DFT results

r2SCAN+rVV10 gives orthorhombic KGaSb₄ in Pnma a max. principal κ_L (300 K, BTE, r2SCAN) of 3.37 W m-1 K-1 and an isotope effect P = κ_pure/κ_nat − 1 on the lattice thermal conductivity at room temperature in vdW-corrected r2SCAN of 1.42 %.

DFT-r2SCAN gives BeCdSi2As4 in I-4 a max. principal κ_L (300 K, BTE, r2SCAN) of 17.90 W m-1 K-1.

DFT-r2SCAN gives tetragonal Cu₂ZnSiTe₄ in I-4 (temperature: 300, grain: 50) a max. principal κ_L (300 K, BTE, r2SCAN) of 7.84 W m-1 K-1, an average lattice thermal conductivity κ_L at room temperature without isotope scattering (Boltzmann transport equation, r2SCAN) of 7.98 W m-1 K-1, a four-phonon scattering rate of heat-carrying phonons normalized to their total rate at room temperature (Boltzmann equation, r2SCAN functional) of 13.7 %, a κ-weighted median phonon MFP (r2SCAN, BTE, 300 K) of 127.7 nm, a lattice thermal conductivity κ_a at room temperature from r2SCAN BTE calculations of 7.84 W m-1 K-1 and a lattice thermal conductivity along the b axis at room temperature (BTE, r2SCAN) of 7.84 W m-1 K-1.

DFT-r2SCAN predicts that Zn2GeTe4 in I-42m has a max. principal κ_L (300 K, BTE, r2SCAN) of 5.64 W m-1 K-1.

r2SCAN+rVV10 predicts that BeZnSn2As4 in I-42m has a max. principal κ_L (300 K, BTE, r2SCAN) of 21.88 W m-1 K-1 and an isotope effect P = κ_pure/κ_nat − 1 on the lattice thermal conductivity at room temperature in vdW-corrected r2SCAN of 5.4 %.

r2SCAN+rVV10 gives trigonal ZrGe₂O₆ in P-31m a max. principal κ_L (300 K, BTE, r2SCAN) of 19.16 W m-1 K-1.

DFT-r2SCAN gives BaGa(BO3)F2 in P-62c a max. principal κ_L (300 K, BTE, r2SCAN) of 2.56 W m-1 K-1.

r2SCAN+rVV10 gives trigonal CaAs₂O₆ in P-31m a max. principal κ_L (300 K, BTE, r2SCAN) of 23.15 W m-1 K-1.

DFT-r2SCAN predicts that monoclinic Cd₂Ge₂AsP₃ in C2 has a max. principal κ_L (300 K, BTE, r2SCAN) of 11.26 W m-1 K-1.

r2SCAN+rVV10 predicts that ZnBe2Te3 in Cc has a max. principal κ_L (300 K, BTE, r2SCAN) of 19.53 W m-1 K-1.

DFT-r2SCAN predicts that Sc3InS6 in I41/amd (temperature: 300) has a max. principal κ_L (300 K, BTE, r2SCAN) of 6.46 W m-1 K-1, an average lattice thermal conductivity κ_L at room temperature without isotope scattering (Boltzmann transport equation, r2SCAN) of 6.27 W m-1 K-1, a four-phonon scattering rate of heat-carrying phonons normalized to their total rate at room temperature (Boltzmann equation, r2SCAN functional) of 5.1 %, a κ-weighted median phonon MFP (r2SCAN, BTE, 300 K) of 125.8 nm, a lattice thermal conductivity κ_a at room temperature from r2SCAN BTE calculations of 6.46 W m-1 K-1 and a lattice thermal conductivity along the b axis at room temperature (BTE, r2SCAN) of 6.46 W m-1 K-1.

r2SCAN+rVV10 gives tetragonal CuIn₃Sb₂Te₂ in P-4m2 a max. principal κ_L (300 K, BTE, r2SCAN) of 7.55 W m-1 K-1.

DFT-r2SCAN gives hexagonal CaY₄Si₃O₁₃ in P6₃ a max. principal κ_L (300 K, BTE, r2SCAN) of 1.77 W m-1 K-1.

r2SCAN+rVV10 gives CuAu-ordered GaAlAs2 in P-4m2 a max. principal κ_L (300 K, BTE, r2SCAN) of 46.81 W m-1 K-1.

DFT-r2SCAN gives cadmium thiogallate (CdGa₂S₄) (temperature: 300) a max. principal κ_L (300 K, BTE, r2SCAN) of 7.61 W m-1 K-1, an average lattice thermal conductivity κ_L at room temperature without isotope scattering (Boltzmann transport equation, r2SCAN) of 7.66 W m-1 K-1, a four-phonon scattering rate of heat-carrying phonons normalized to their total rate at room temperature (Boltzmann equation, r2SCAN functional) of 11.3 %, a κ-weighted median phonon MFP (r2SCAN, BTE, 300 K) of 131.0 nm, a lattice thermal conductivity κ_a at room temperature from r2SCAN BTE calculations of 7.39 W m-1 K-1 and a lattice thermal conductivity along the b axis at room temperature (BTE, r2SCAN) of 7.39 W m-1 K-1.

DFT-r2SCAN predicts that orthorhombic Cd₂SnSiN₄ in Pmn2₁ has a max. principal κ_L (300 K, BTE, r2SCAN) of 23.60 W m-1 K-1.

DFT-r2SCAN gives ferroelectric lithium metatantalate in R3c a max. principal κ_L (300 K, BTE, r2SCAN) of 8.28 W m-1 K-1.

DFT-r2SCAN gives monoclinic Mg₂SbN₃ in C2/m (temperature: 300) a max. principal κ_L (300 K, BTE, r2SCAN) of 14.90 W m-1 K-1, an average lattice thermal conductivity κ_L at room temperature without isotope scattering (Boltzmann transport equation, r2SCAN) of 14.29 W m-1 K-1, a four-phonon scattering rate of heat-carrying phonons normalized to their total rate at room temperature (Boltzmann equation, r2SCAN functional) of 3.8 %, a κ-weighted median phonon MFP (r2SCAN, BTE, 300 K) of 88.1 nm, a lattice thermal conductivity κ_a at room temperature from r2SCAN BTE calculations of 14.88 W m-1 K-1 and a lattice thermal conductivity along the b axis at room temperature (BTE, r2SCAN) of 14.49 W m-1 K-1.

r2SCAN+rVV10 predicts that stannite CuZn₂GaSe₄ in I-42m has a max. principal κ_L (300 K, BTE, r2SCAN) of 10.85 W m-1 K-1.

DFT-r2SCAN predicts that double perovskite Ba₂ScNbO₆ has a max. principal κ_L (300 K, BTE, r2SCAN) of 6.93 W m-1 K-1.

DFT-r2SCAN predicts that MgSnN2 in Pna21 has a max. principal κ_L (300 K, BTE, r2SCAN) of 47.83 W m-1 K-1.

DFT-r2SCAN predicts that α-elemental boron has a max. principal κ_L (300 K, BTE, r2SCAN) of 172.01 W m-1 K-1.

DFT-r2SCAN gives tetragonal Mg₂Zn₃SeS₄ in I-4m2 a max. principal κ_L (300 K, BTE, r2SCAN) of 15.81 W m-1 K-1.

DFT-r2SCAN predicts that hexagonal ScAlCO in P6₃mc has a max. principal κ_L (300 K, BTE, r2SCAN) of 27.71 W m-1 K-1 and a relative increase in r²SCAN κ_lat at room temperature on removing phonon-isotope scattering of 0.1 %.